DFT results

## α-Al2O3 in R-3c, Ge on Al's site next to a vacancy of Al, charge -1, spin 1/2, about C1 symmetry, nucleus: O with 3 Al at 1.77 to 1.84 Å, 2.7 Å from the atom with the most spin
DD-PBE0 on HSE06 geometries results
isotropic ¹⁷O hyperfine constant A_iso: -4.89 MHz
anisotropic ¹⁷O hyperfine coupling constant b (A∥ = a + 2b): -4.01 MHz
¹⁷O quadrupolar coupling constant CQ: 3.98 MHz
Voronoi atomic spin population ρ: 0.020 electrons

## aqueous oxidation of the Si-H bond of Si(BH3⁻)(SiH3)(OH)-H (a cluster model of silicon with boron) by peracetic acid, single-step oxidation in 1 M etchant, 3 extra water molecules treated explicitly
ωB97M-V/C-PCM//B3LYP-D4 results
remark: this method missed its lab check; B3LYP-D4 and ωB97M-V disagree, so the saddle may be misplaced
ΔG‡(25 °C, largest rise from reactants or any earlier minimum): 106.5 kJ/mol
log10 of the Eyring rate constant per bond (s⁻¹) at 25 °C and 1 M etchant: -5.9

## (0001) face of alpha-quartz SiO2 bearing 9.7 geminal silanols per square nanometer, etch step (*O)2Si(OH)2 + H2O(g) → (*O)Si(OH)3 + *OH (H2O breaking the Si-O back bond, with a neighbouring group of the surface as the proton's relay), supercell cross-section 1.44 nm²
RPBE//r2SCAN+rVV10 results
remark: r2SCAN+rVV10 missed its lab check on barriers; a higher saddle may lie on the way
activation barrier relative to the adsorbed reactants: 2.34 eV
barrier height relative to the separated reactants: 2.11 eV
Ea (reverse): 0.75 eV

## β-Si3N4(0001) with 6.0 F and 6.0 NH per nm², etch step (*N)2(*NH)SiF + HF(g) + H2O(g) → (*N)2SiF2···*NH2 + H2O(g) (HF adding across the Si-N back bond (to *NH), with H2O as the proton's relay), 1.50 nm² cell
transition-state theory on HSE06-D3(BJ)//r2SCAN+rVV10 with a ωB97M-V cluster correction results
remark: r2SCAN+rVV10 missed its lab check on barriers
log10 of the elementary-step rate constant in s⁻¹ from the adsorbed state at T = 25 °C: -14.1
log10 of the elementary-step rate constant in s⁻¹ from the adsorbed state at T = 250 °C: -3.9
log10 of the elementary-step rate constant in s⁻¹ from the adsorbed state at T = 600 °C: 1.4

## binding of H2PO2⁻ to [TaO(OH)3(H2O)2] in water with uptake of one H⁺ to form [Ta(H2PO2)(OH)4(H2O)] and H2O, ligand, in any protonation state: hypophosphite
ωB97M-V/C-PCM//B3LYP-D4 with no outer waters and a literature proton hydration energy results
remark: not checked against measurements, and ωB97M-V/SMD's mean absolute error on binding constants is 8.1 log units
common logarithm of the reaction equilibrium constant at 25 °C: 14.4

## cleavage of chlorine from surface-bound Si2Cl6, with SiCl2SiCl3 and Cl both staying adsorbed, on tetragonal MoSi2(112) terminated by silicon
rev-vdW-DF2 results
remark: this method missed its lab check; the saddle is mainly another motion than the bond's breaking
transition-state energy relative to the adsorbed reactant: 0.31 eV
energy of the activated complex relative to the reactant in the gas phase: -0.27 eV

## Hf–O bond cleavage by F⁻ in the hafnium silicate cluster model HfF3-OSi(OH)3 in aqueous solution, pathway with the entering group first bound to the metal, at 1 M etchant with 3 more explicit waters
PBE0-D3(BJ)/SMD//B3LYP-D4 results
remark: this method missed its lab check; no saddle was found, so a constrained structure stands in for it; includes the metal's uptake of water; the metal may hold too few waters; forms with a further bridge, which can be much lower, were left out
Gibbs free energy change from the isolated reactants to transition state 3 (hafnium–oxygen bond scission) at 25 °C: -57.8 kJ/mol

## B transport along the Σ11 (113)/[1-10] symmetric tilt grain boundary in face-centred cubic Rh
r2SCAN results
remark: this method missed its lab check
activation energy for migration of interstitial B along [1-10]: 1.92 eV
activation energy for migration of interstitial B along [33-2]: 2.26 eV